Calculated properties

HSE06 hybrid DFT predicts that orthorhombic V$_{2}$O$_{4}$(SO$_{4}$) (Pnma, No. 62) has a computed band gap E$_{g}$ of 2.45 eV.
HSE06 hybrid DFT predicts that tetragonal CuAuAl$_{2}$S$_{4}$ (I-42m, No. 121) has a computed band gap E$_{g}$ of 2.13 eV.
r2SCAN meta-GGA predicts that Y4RuAl (C2/c) has a product of resistivity and electron mean free path along the least favourable axis of 35.1 ×10⁻¹⁶ Ω m².
r²SCAN+rVV10 gives monoclinic Na$_{2}$ThTe$_{3}$ (C2/m, No. 12) an atomic volume of 32.9 A^3/atom.
r2SCAN meta-GGA gives tetragonal Li$_{2}$EuSiSe$_{4}$ (I-42m, No. 121) an atomic volume of 23.2 A^3/atom.
r²SCAN+rVV10 gives rhombohedral Ba$_{4}$SrTe$_{5}$ (R-3m, No. 166) a K/μ of 1.72, a longitudinal wave velocity of 3.41 km s⁻¹, a S-wave velocity V$_{S}$ of 1.95 km s⁻¹, an average sound speed v$_{avg}$ of 2.17 km s⁻¹, a Debye temperature of 186 K and a minimum lattice contribution to the thermal conductivity of 0.34 W/(m·K).
r2SCAN meta-GGA predicts that orthorhombic RaSi$_{6}$ON$_{8}$ (Imm2, No. 44) has an occupation n_3p per Si atom of 1.1, a DOS-weighted average of E − E$_{VBM}$ over occupied Si 3p states of -5.13 eV, an occupation n_2p per O atom of 5.2, a DOS-weighted average of E − E$_{VBM}$ over occupied O 2p states of -4.76 eV, an occupation n_2p per N atom of 4.6 and a DOS-weighted average of E − E$_{VBM}$ over occupied N 2p states of -3.48 eV.
r²SCAN+rVV10 predicts that C22H24O4S2 (P-1) has an enthalpy of formation of -0.18 eV atom⁻¹.
r²SCAN+U+rVV10 gives monoclinic NaLiFeCl$_{5}$ (C2/c, No. 15) an electron effective mass along a direction 3° from [001] of 36 m_0.
r²SCAN+U gives tetragonal BaCrF$_{4}$ (I4/mcm, No. 140) an average spin moment per Cr atom including induced moments of 4 μ_B.
r²SCAN+rVV10 gives NaHfVSe4 (Cm) a net spin moment of 0.00 μ_B/atom.
r2SCAN meta-GGA gives La6Ru3Au (P21/m) a mean La Bader volume of 26.3 Å3, a mean Ru Bader volume of 31.5 Å3 and a mean Au Bader volume of 36.2 Å3.